Simulation summary

DFT-LDA gives a nanosheet of rhombohedral HfSeH2 (space group R-3m, No. 166) (thickness of 2 layers) a calculated band gap of 0.51 eV.

HSE06 hybrid DFT gives a (010)-oriented surface of monoclinic LaSeO3F (space group P21/m, No. 11) (11.1-Å-thick slab) (remark: doubtful: the cells may differ in a second way, such as a distortion that only some of them made, so their differences needn't come from the stated change) a calculated band gap of 5.52 eV.

HSE06 hybrid DFT gives tetragonal Rb2N3I (space group P4/mbm, No. 127) a calculated band gap of 5.11 eV.

HSE06 hybrid DFT predicts that a (100)-oriented surface of layered perovskite Sr2RuO4 (space group I4/mmm, No. 139) (7.7-Å-thick slab) has a calculated band gap of 0.00 eV.

r2SCAN meta-GGA gives orthorhombic PtNi4CuAl4 (space group Amm2, No. 38) a calculated band gap of 0.00 eV.

HSEsol gives the (10-10) surface of MgYAl4 (space group P-3m1) (14.3 Å film) a calculated band gap of 0.00 eV.

DFT (PBEsol) predicts that a (100) thin film of Mg2TaN3 (approximately 10 Å in thickness, {11-20}-oriented in the parent hexagonal frame, calcium in place of the outermost magnesium) has a calculated band gap of 1.92 eV.

HSE06+D3 gives a nanosheet of rhombohedral HfZr3S8 (space group R-3m, No. 166) (thickness of 2 layers) a calculated band gap of 1.87 eV.